VASP (RPBE) gives Cu(111) with a lattice strain of −1% (165 °C, 10000 Pa) (remark: counted from water less hydrogen) a ΔE_O of 1.08 eV.